Calculated properties

TiPdGe (P-62m) / PBEsol / near-Fermi-level density of states (DOS, window half-width ≈ 0.2 eV) 0.487 states/eV per atom
(001) TaW6 surface (C2/m, #12), slab thickness = 21.1 Å / PBEsol / near-Fermi-level density of states (DOS, window half-width ≈ 0.2 eV) 0.504 states/eV per atom
MnP-type NiSi (Pnma), (001) surface, 11.2 Å film / PBE / near-Fermi-level density of states (DOS, window half-width ≈ 0.2 eV) 0.393 states/eV per atom
Pd (Fm-3m) / RPBE / near-Fermi-level density of states (DOS, window half-width ≈ 0.2 eV) 2.094 states/eV per atom / average Fermi velocity 2.951 10⁵ m/s
(110) Ru2FeSi surface (Fm-3m, #225), slab thickness = 4.2 Å / r2SCAN / near-Fermi-level density of states (DOS, window half-width ≈ 0.2 eV) 0.867 states/eV per atom / spin polarization ratio near the Fermi energy 6.66 % / largest local spin magnetic moment μ_spin 3.244 μ_B
TiIrSi2 (Pmn21), (100) surface, 5.9 Å film / PBE / near-Fermi-level density of states (DOS, window half-width ≈ 0.2 eV) 0.637 states/eV per atom
(100) MnP-type PdSi surface, slab thickness = 13.9 Å / r2SCAN / near-Fermi-level density of states (DOS, window half-width ≈ 0.2 eV) 0.357 states/eV per atom
NiAl, (110) film, about 8 Å thick, with Cu for the outermost Al / PBEsol / near-Fermi-level density of states (DOS, window half-width ≈ 0.2 eV) 0.523 states/eV per atom
WMo (Cmmm), (010) surface, 9.0 Å film / PBE / near-Fermi-level density of states (DOS, window half-width ≈ 0.2 eV) 0.876 states/eV per atom
GeO2, (001) film, about 7 Å thick, with niobium in place of the outermost germanium / PBE / near-Fermi-level density of states (DOS, window half-width ≈ 0.2 eV) 0.353 states/eV per atom
(11-20) CoFe surface (R-3m, #166), slab thickness = 6.3 Å / LDA / near-Fermi-level density of states (DOS, window half-width ≈ 0.2 eV) 1.289 states/eV per atom / spin polarization ratio near the Fermi energy -64.23 % / largest local spin magnetic moment μ_spin 2.804 μ_B
MoReSe4 (Cm), sheet, 2 layers / r2SCAN / near-Fermi-level density of states (DOS, window half-width ≈ 0.2 eV) 0.409 states/eV per atom
(110) HfZrN2 surface (P4/mmm, #123), slab thickness = 4.6 Å / WC / near-Fermi-level density of states (DOS, window half-width ≈ 0.2 eV) 0.494 states/eV per atom
ZrSiC2 (Pmc21) / PBEsol (remark: doubtful) / near-Fermi-level density of states (DOS, window half-width ≈ 0.2 eV) 0.044 states/eV per atom
W / revPBE / near-Fermi-level density of states (DOS, window half-width ≈ 0.2 eV) 0.437 states/eV per atom / average Fermi velocity 8.093 10⁵ m/s
NiAl3 (C2/m), (010) surface, 8.3 Å film / PBEsol / near-Fermi-level density of states (DOS, window half-width ≈ 0.2 eV) 0.408 states/eV per atom
Na2Au3, (100) film, thickness: approx. 7 Å / PBE (remark: doubtful) / near-Fermi-level density of states (DOS, window half-width ≈ 0.2 eV) 0.376 states/eV per atom
PdHg, (110) film, about 11 Å thick, with iron in place of the outermost mercury / LDA (remark: doubtful) / near-Fermi-level density of states (DOS, window half-width ≈ 0.2 eV) 1.047 states/eV per atom
(111) Ni surface, slab thickness = 12.2 Å / LDA (VWN) / near-Fermi-level density of states (DOS, window half-width ≈ 0.2 eV) 1.880 states/eV per atom / spin polarization ratio near the Fermi energy -80.95 % / largest local spin magnetic moment μ_spin 0.700 μ_B
SnCuO2 (P4mm, #99), sheet, 1 monolayer / revPBE+D3(BJ) (remark: doubtful) / near-Fermi-level density of states (DOS, window half-width ≈ 0.2 eV) 0.237 states/eV per atom
(111) Mg3Lu surface (Pm-3m, #221), slab thickness = 10.4 Å / PBE / near-Fermi-level density of states (DOS, window half-width ≈ 0.2 eV) 0.799 states/eV per atom
LaIrSi3 (I4mm), (100) surface, 6.4 Å film / RPBE / near-Fermi-level density of states (DOS, window half-width ≈ 0.2 eV) 0.366 states/eV per atom
(001) PdSb2 surface (Pa-3, #205), slab thickness = 6.5 Å / PBEsol (remark: doubtful) / near-Fermi-level density of states (DOS, window half-width ≈ 0.2 eV) 0.285 states/eV per atom
(0001) AgMg3 surface (P6_3/mmc, #194), slab thickness = 9.7 Å / PBEsol (remark: doubtful) / near-Fermi-level density of states (DOS, window half-width ≈ 0.2 eV) 0.383 states/eV per atom
(10-10) Hf2TiCN2 surface (P-3m1, #164), slab thickness = 5.5 Å / MS2 / near-Fermi-level density of states (DOS, window half-width ≈ 0.2 eV) 0.500 states/eV per atom
NiPt, (110) film, approximately 12 Å thick, {100} in cubic notation, with silicon replacing the outermost platinum / PBE / near-Fermi-level density of states (DOS, window half-width ≈ 0.2 eV) 1.132 states/eV per atom / spin polarization ratio near the Fermi energy -34.73 % / largest local spin magnetic moment μ_spin 0.540 μ_B
TiAu2 (I4/mmm, #139) / WC / near-Fermi-level density of states (DOS, window half-width ≈ 0.2 eV) 0.586 states/eV per atom / average Fermi velocity 2.137 10⁵ m/s / spin polarization ratio near the Fermi energy 35.87 % / largest local spin magnetic moment μ_spin 0.248 μ_B
(100) FeCoAs2 surface (Pmn2_1, #31), slab thickness = 10.2 Å / PBE (remark: doubtful) / near-Fermi-level density of states (DOS, window half-width ≈ 0.2 eV) 0.848 states/eV per atom
(010) CoNiB2 surface (Pmc2_1, #26), slab thickness = 7.8 Å / PBE / near-Fermi-level density of states (DOS, window half-width ≈ 0.2 eV) 0.593 states/eV per atom
(111) NaTl-type LiCd surface (Fd-3m, #227), slab thickness = 7.6 Å / rSCAN / near-Fermi-level density of states (DOS, window half-width ≈ 0.2 eV) 0.372 states/eV per atom
HfNbSe4 (P2/m), sheet, 2 layers / LDA (remark: doubtful) / near-Fermi-level density of states (DOS, window half-width ≈ 0.2 eV) 0.466 states/eV per atom
HfTi2N3 (I4/mmm), (110) surface, 8.7 Å film / PBEsol / near-Fermi-level density of states (DOS, window half-width ≈ 0.2 eV) 0.475 states/eV per atom